Formula & System & Method & Remark & Result \\
\hline
the gas-phase reaction CH3C(O)OH + Si(O)(OSiH3)2 → Si(OH)(OSiH3)2(OC(O)(CH3)) & second reactant: a molecular model of a silanone, which is an Si=O; surface modeled: silica & r²SCAN-D4//ωB97X-D3(BJ) & not checked against measurements & 298 K reaction enthalpy -298.6 kJ/mol \\
gas-phase reaction Si(OCH3)3(CH2CH2CH3) + Si(NH2)4 → Si(NH2)(OCH3)2(CH2CH2CH3) + Si(NH2)3(OCH3) & second reactant: a molecular model of an amino group; surface modeled: silicon nitride & ωB97M-V//ωB97X-D3(BJ) & not checked against measurements & 298 K reaction enthalpy 0.7 kJ/mol; ΔG$_{r}$ at 1 bar and 100 °C -13.4 kJ/mol; ΔG$_{r}$ at 1 bar and 200 °C -17.1 kJ/mol; ΔG$_{r}$ at 1 bar and 300 °C -20.8 kJ/mol; ΔG$_{r}$ at 1 bar and 400 °C -24.5 kJ/mol \\
gas-phase reaction RuCp2 + Si(NH2)4 → Ru(NH2)Cp + Si(NH2)3(cyclo[CHCHCHCHCH]) & second reactant: a molecular model of an amino group; surface modeled: silicon nitride & ωB97M-V//ωB97X-D3(BJ) & not checked against measurements & 298 K reaction enthalpy 347.6 kJ/mol; ΔG$_{r}$ at 1 bar and 100 °C 320.0 kJ/mol; ΔG$_{r}$ at 1 bar and 200 °C 313.2 kJ/mol; ΔG$_{r}$ at 1 bar and 300 °C 306.4 kJ/mol; ΔG$_{r}$ at 1 bar and 400 °C 299.8 kJ/mol \\
gas-phase ligand exchange Ru(C2H5)Cp(CO)2 + Al(CH3)2Cl → RuCpCl(CO)2 + Al(C2H5)(CH3)2 & - & PW6B95-D3(BJ)//ωB97X-D3(BJ) & not checked against measurements & 298 K reaction enthalpy 86.5 kJ/mol \\
gas-phase reaction Ti(nPr)Cl3 → TiHCl3 + propene & - & PBE0-D3(BJ) & not checked against measurements & ΔH_298K for the reaction 151.0 kJ/mol; ΔrS(298 K, 1 bar) 163 J/(mol K) \\
gas-phase reaction POF3 → PF2O + F & - & CCSD(T)//PBE0-D3(BJ) & not checked against measurements & ΔH_298K of reaction 594.2 kJ/mol \\
the gas-phase reaction RuHCl2 → RuCl + HCl & - & CCSD(T)//PBE0-D3(BJ) & not checked against measurements; spin-orbit coupling is treated only roughly; the program warned about an electronic state & ΔH_298K for the reaction 213.6 kJ/mol \\
gas-phase reaction AuMe3(PMe3) + NH3 → AuMe2(NH2)(PMe3) + CH4 & - & PBE0-D3(BJ) & not checked against measurements & ΔH_298K for the reaction -6.0 kJ/mol; ΔrS(298 K, 1 bar) -1 J/(mol K) \\
the gas-phase reaction SnEt4 → SnHEt3 + C2H4 & - & ωB97M-V//PBE0-D3(BJ) & not checked against measurements & ΔH_298K for the reaction 107.3 kJ/mol; ΔG (298 K, 1 bar) 58 kJ/mol; ΔG (500 K, 1 bar) 23 kJ/mol; ΔG (700 K, 1 bar) -12 kJ/mol \\
the gas-phase reaction SnMe(NMe2)3 + H2O → Sn(NMe2)3(OH) + CH4 & - & PBE0-D3(BJ) & not checked against measurements & ΔH_298K for the reaction -38.8 kJ/mol; ΔrS(298 K, 1 bar) -2 J/(mol K) \\
gas-phase reaction HfCp2Cl2 + cyclo[NHSiH2NHSiH2] → Hf(cyclo[NSiH2NHSiH2])Cp2Cl + HCl & second reactant: a molecular model of a silazane ring of two Si; surface modeled: silicon nitride & PBE0-D3(BJ)//ωB97X-D3(BJ) & not checked against measurements; a structure keeps a stray imaginary mode & 298 K reaction enthalpy 66.3 kJ/mol \\
the gas-phase reaction ZnCp2 + H2O → ZnCp(OH) + CpH & - & r²SCAN-D4//PBE0-D3(BJ) & not checked against measurements & ΔH_298K for the reaction 15.9 kJ/mol \\
RuOF$_{4}$ + SiH$_{2}$ → RuO(SiH$_{2}$F)F$_{3}$ (insertion, gas phase) & - & PBE0-D3(BJ)//ωB97X-D3(BJ) & the same calculation in ωB97M-V missed its lab check on transition metals' reaction enthalpies; a species has a lower, rearranged form & 298 K reaction enthalpy -453.5 kJ/mol \\
gas-phase reaction Ni(MeCp)2 + H2 → Ni(MeCp)H + MeCpH & - & PBE0-D3(BJ) & not checked against measurements & ΔH_298K for the reaction 146.4 kJ/mol; ΔrS(298 K, 1 bar) 64 J/(mol K) \\
the gas-phase reaction cyclo[CH2CH2CH2CHCH] → cyclo[CH2CH2CHCHCH] + H & - & r²SCAN+rVV10//PBE0-D3(BJ) & not checked against measurements & ΔH_298K of reaction 321.5 kJ/mol \\
gas-phase reaction SiCl2(CH3)2 → SiCl2(CH2)(CH3) + H & - & optB88-vdW//PBE0-D3(BJ) & not checked against measurements & ΔH_298K of reaction 421.1 kJ/mol \\
gas-phase reaction AsH2(vinyl) → AsH3 + C2H2 & - & r²SCAN-D4//PBE0-D3(BJ) & not checked against measurements & ΔH_298K for the reaction 154.9 kJ/mol \\
gas-phase reaction SiCl3(NHMe) → SiHCl3 + HN=CH2 & - & CCSD(T)//PBE0-D3(BJ) & not checked against measurements & ΔH_298K for the reaction 177.1 kJ/mol \\
gas-phase reaction V(NiPr2)4 → VH(NiPr2)3 + iPrN=CMe2 & - & ωB97M(2)//PBE0-D3(BJ) & not checked against measurements & ΔH_298K for the reaction 103.6 kJ/mol \\
gas-phase reaction InH2I → InH + HI & - & CCSD(T)//PBE0-D3(BJ) & not checked against measurements & ΔH_298K for the reaction 138.3 kJ/mol \\
the gas-phase reaction Al(iPr-amd)(C2H5)2 → Al(iPr-amd)(C2H5) + C2H5 & iPr-amd: N,N'-diisopropylacetamidinate & ωB97M(2)//PBE0-D3(BJ) & not checked against measurements & ΔH_298K of reaction 341.3 kJ/mol \\
gas-phase reaction Sn(dmamp)2 + H2O → Sn(OH)(dmamp) + Hdmamp & dmamp: 1-dimethylamino-2-methyl-2-propoxo & ωB97M-V//PBE0-D3(BJ) & not checked against measurements & ΔH_298K for the reaction 37.1 kJ/mol; ΔG (298 K, 1 bar) 20 kJ/mol; ΔG (500 K, 1 bar) 7 kJ/mol; ΔG (700 K, 1 bar) -6 kJ/mol \\
gas-phase conversion of MoO$_{2}$Br$_{2}$ to MoO$_{2}$(SiHCl$_{2}$)Br via silylation by SiH$_{2}$Cl$_{2}$ with release of HBr & - & CCSD(T)//ωB97X-D3(BJ) & not checked against measurements; a species has a lower, rearranged form & 298 K reaction enthalpy 121.2 kJ/mol \\
gas-phase reaction BH2(NEt2) → BH + HNEt2 & - & ωB97M-V//PBE0-D3(BJ) & not checked against measurements & ΔH_298K for the reaction 504.4 kJ/mol; ΔG (298 K, 1 bar) 459 kJ/mol; ΔG (500 K, 1 bar) 428 kJ/mol; ΔG (700 K, 1 bar) 397 kJ/mol \\